Calculated properties

Formula & Space group & System & Functional & Remark & Result \\
\hline
amorphous multicomponent oxide with In, Ga and Zn cations in a mole ratio of 1:3:2 & - & Ga atom (bonded to 4 O; 3.56 Å from the defect) at an O vacancy with one H 2.1 Å away (charge -1; as H on metal; the missing O was bonded to 1 In, 1 Ga and 1 Zn; the metals nearest to the vacant site are Zn at 1.5 Å, Ga at 1.6 Å, In at 2.4 Å, Ga at 3.1 Å and Zn at 3.3 Å) & LAK on r2SCAN geometries & such values missed their lab check; a learned potential made the glass; the structure isn't a minimum in HSE06; metals trap two of the electrons, and in HSE06 such forms are almost never as stable as charge +1 & quadrupole coupling C_Q of ⁷¹Ga -8.2 MHz \\
amorphous In-Zn oxide (In:Zn = 2:1) & - & In atom (neighbours O at 2.06, 2.10, 2.11, 2.17 and 2.19 Å; nearest metal Zn at 3.17 Å; 2.39 Å from the defect) at an O vacancy (charge +2; the missing O was bonded to 2 In and 1 Zn; nearest metals In at 2.4 Å, Zn at 2.6 Å, In at 2.8 Å, In at 3.0 Å and In at 3.1 Å) & LAK ΔSCF on r2SCAN geometries & not checked against measurements; a learned potential made the glass; without the cell's charged background, about 0.2 eV higher per unit of positive charge & core-level In 3d binding-energy shift (relative to its element's mean in the defect-free film) 0.13 eV \\
hafnium zirconate & No. 7 & (Mg$_{\mathrm{Hf}}$ + H$_{\mathrm{i}}$) complex, net spin 1 μB at charge 0 and 0 μB at charge -1, in a metastable form at charge -1 & HSE06 & one charge is never the lowest (negative U); from an extrapolated curve; such values missed their lab check & relaxation energy (charge 0, from the geometry of charge -1) 1.21 eV; Huang Rhys factor (charge 0, from the geometry of charge -1) 32 \\
F-terminated bixbyite Y$_2$O$_3$(111) (3.1 F nm⁻²) & - & reaction Y(OCH3)2* + F* + CH3OH(g) → Y(OCH3)3* + HF(g) at a top Y atom (originally bonded to 3 O and 3 F), 1.94 nm² cell & ωB97M-V//r2SCAN+rVV10 & not checked against measurements & reaction energy of the ligand's uptake 0.53 eV \\
CH3NCH2 adsorbed on Al-terminated Al3Ta(110) precovered with 8.6 O per nm² & - & 1.4 nm² cell & rev-vdW-DF2 & the surface itself rearranges; the layer has a lower arrangement that the search missed; the search may have missed a lower arrangement of the layer & shortest bond from adsorbate C to surface Al 2.02 Å; shortest bond from adsorbate N to surface Al 1.96 Å; longest C-H bond length within the adsorbate 1.11 Å; longest C-N bond length within the adsorbate 1.50 Å \\
La atom inserted into amorphous GeO$_2$ & - & charge +2, Fermi level at mid-gap, mean over cells' lowest sites & r2SCAN+rVV10 on r2SCAN geometries & not checked against measurements; a learned potential made the glass; an electronic state is unsure & solution energy (against bulk La) -5.73 eV; solution energy (against a free La atom) -9.95 eV \\
Rh at the Σ13 symmetric tilt grain boundary of bcc Mo with boundary plane (510) and tilt axis [001] & - & one solute atom per 0.76 nm² & r²SCAN & only its sign was checked against measurements & Rice-Wang change in the work of separation per solute atom (negative if embrittling) (solute at its most stable site on either fracture surface) -0.80 eV; change in the work of separation per area (solute at its most stable site on either fracture surface) -0.17 J/m² \\
saturated GaN(10$\bar{1}$0) with one Ga–NH$_2$ bond per topmost Ga and one N–H bond per topmost N & - & band of the wag of NH2 bonded to Ga (mixed with the rock of NH2 bonded to Ga; the higher in wavenumber of 2 such; one mode per cell) at the reacting site after the step N-H* + HfCl4 → N-HfCl3* + HCl, 1.0 nm² cell & GGA-PBEsol & the product may have lower forms & harmonic wavenumber 737 cm-1 \\
substitutional Zn on the Ru site in amorphous Ru$_{72}$B$_{28}$ & - & mean over sites & RPBE on r2SCAN geometries & the same calculation in r2SCAN missed its lab check; a learned potential made the glass; other atoms move most in some hops; some hops end in hardly any well; some hops differ from the host atom's; sites were chosen for an easy hop of the host's atom & activation energy of the vacancy hop relative to Ru's own (barrier difference less binding) -0.60 eV \\
AlN (space group P63mc) with 1.39% O occupancy of the N sites (6.7×10²⁰ O atoms per cm³) & - & periodic array of neutral dopants, at the undoped r2SCAN lattice, no spin-orbit coupling & HSE06 on r2SCAN geometries & not checked against measurements; its carriers are neither clearly free nor bound & shift on doping of the lowest level into which the conduction band edge splits -0.244 eV; spectral weight of the lowest level into which the conduction band edge splits 87 %; shift on doping of the second-lowest level into which the conduction band edge splits 0.451 eV; spectral weight of the second-lowest level into which the conduction band edge splits 10 % \\
oxidation of the Ge–Ge bond in the Ge model cluster GeH(GeH$_3$)$_2$-GeH$_3$ by aqueous H$_2$SO$_5$ & - & 3 further explicit waters, etchant at 1 mol/L, its parts already together, one-step oxidation & ωB97M-V/SMD//B3LYP-D4 & this method missed its lab check & electronic energy of the reactant complex relative to the separated reactants -28.6 kJ/mol; electronic energy of the product complex relative to the separated reactants -409.4 kJ/mol \\
monoclinic hafnium dioxide & - & Re$_{\mathrm{Hf}}$ & HSE06 & spin-orbit coupling matters here, and is left out; less sure for a partly filled d or f shell; an unsure finite-size correction; the host's gap may be too narrow & transition level above valence band (-4/-5) 5.21 eV; transition level below conduction band (-4/-5) 0.52 eV \\
4H-carborundum & No. 186 & (Si$_{\mathrm{C}}$ + F$_{\mathrm{i}}$) complex, 4H polytype, charge 0, spin 1/2, on the hexagonal site of C, about Cs symmetry, nucleus: Si with 3 C at 1.87 to 1.88 Å and 1 Si at 2.18 Å, 2.18 Å from the atom with the most spin, mean of 2 alike & r2SCAN on HSE06 geometries & this charge is never the stable one & net spin on the atom (in its Voronoi cell) 0.017 electrons \\
2H-aluminium nitride & - & (N$_{\mathrm{i}}$ + N$_{\mathrm{i}}$) complex, charge +1, C1 symmetry, local vibrational mode: the highest of 3, shared by the defect's N and N & r²SCAN & - & harmonic wavenumber 1306 cm-1; harmonic wavenumber (¹⁵N in place of ¹⁴N at both of the defect's N) 1268 cm-1 \\
amorphous Ga2O3 & - & Ga atom (bonded to 5 O; 3.31 Å from the defect) at an O vacancy (charge +2; the missing O was bonded to 3 Ga; nearest metals Ga at 1.4 Å, Ga at 2.0 Å, Ga at 2.3 Å, Ga at 2.7 Å and Ga at 3.3 Å) & HSE06 on r2SCAN geometries & such values missed their lab check; a learned potential made the glass & quadrupole coupling C_Q of ⁷¹Ga -19.1 MHz \\
niobium monophosphide & No. 109 & freestanding nanowire (growth direction [100], diameter 1.21 nm), 24 atoms per repeat, as Nb12P12, 300 K, current along the wire & PBEsol on rescaled r2SCAN geometries & not checked against measurements; functionals differ widely on its moments & ratio to the bulk's conductivity (at the same constant relaxation time) 2.53 \\
thermal ALD of Ru on Ru(10-11) from Ru(chd)(CO)3, then H2 & - & doses: 10 Pa for 2 s then 100 Pa for 10 s, with 5 s purges, chd: 1,3-cyclohexadiene & a mean-field microkinetic model on RPBE//rev-vdW-DF2 (worse than guessing on published processes) & this model missed its lab check; the precursor already loosens a ligand as it lands; the model has no sink for the precursor's carbon, so any that stays limits growth; self-limited growth, with solid C favoured; growth that counts as self-limited may still rise with the dose & net Ru growth per cycle (400 °C) 6.8 atoms/nm² \\
aqueous-phase deprotonation [Hg(C$_2$H$_8$N$_2$)(H$_2$O)$_3$]²⁺ → [Hg(C$_2$H$_8$N$_2$)(OH)(H$_2$O)]⁺ + H⁺ + H$_2$O & - & ligand, in any protonation state: ethylenediamine & ωB97M-V/C-PCM//B3LYP-D4 with no outer waters and a literature proton hydration energy & the same calculation in ωB97M-V/SMD missed its lab check & pKa at 25 °C -1.6 \\
zinc-blende GaAs & F-43m & Pd on Ga's site, charge -1, spin 1, about C3v symmetry, nucleus: Ga with 4 As at 2.41 to 2.47 Å, 3.95 Å from the atom with the most spin, mean of 3 alike & HSE06 & the ground state is unsure; sensitive to the k-mesh; the isotropic part lacks core polarization & isotropic ⁶⁹Ga hyperfine coupling a 27.5 MHz; axial ⁶⁹Ga hyperfine coupling b (A∥ = a + 2b) 2.05 MHz \\
SiH$_2$I adsorbed on Co/Si-terminated CoSi(100) precovered with 3.2 Me-amd per nm² & - & 1.56 nm² cell, Me-amd: N,N'-dimethylacetamidinate & rev-vdW-DF2 & the layer has a lower arrangement that the search missed & shortest bond from adsorbate Si to surface Co 2.24 Å; longest Si-H bond length within the adsorbate 1.51 Å; Si-I bond length within the adsorbate 2.71 Å \\
CH$_2$CNH surface species on a NiAl(100) slab with aluminum termination & - & - & rev-vdW-DF2 & this method missed its lab check on binding energies & harmonic free energy of adsorption at 10 Pa (200 °C) -1.97 eV; harmonic free energy of adsorption at 10 Pa (300 °C) -1.69 eV; harmonic free energy of adsorption at 10 Pa (400 °C) -1.40 eV \\
Zn substituting for S in free-standing monolayer 2H-WS$_2$ & - & - & HSE06 & such sites, shapes and spins missed their lab check & net spin moment (charge +1) 1 μB; distance from the Zn atom to its nearest neighbour, W (charge +1) 2.66 Å; Bader charge of the Zn atom (charge +1) 0.47 e; net spin moment (charge 0) 2 μB; distance from the Zn atom to its nearest neighbour, W (charge 0) 2.64 Å; Bader charge of the Zn atom (charge 0) 0.40 e \\
ZrN & Fm-3m & in shear on (110) along [1-10], other stresses relaxed & r²SCAN & - & true shear stress (at 1.4% shear strain) 2.93 GPa; true shear stress (at 3.5% shear strain) 7.35 GPa; true shear stress (at 7% shear strain) 14.5 GPa; true shear stress (at 10.5% shear strain) 20.6 GPa \\
HfSiO4 & I41/amd & Al on Si's site next to P on Si's site, charge -1, spin 1/2, about C1 symmetry, nucleus: O with 1 P at 1.68 Å and 2 Hf at 2.12 to 2.20 Å, 1.68 Å from the atom with the most spin & HSE06 & this charge is never the stable one & isotropic ¹⁷O hyperfine coupling a -144 MHz; axial ¹⁷O hyperfine coupling b (A∥ = a + 2b) -27.5 MHz; quadrupole coupling eQVzz/h of ¹⁷O -4.29 MHz; field-gradient asymmetry η 0.59; net spin on the atom (in its Voronoi cell) 0.171 electrons; net s spin on the atom (in its PAW sphere) 0.016 electrons \\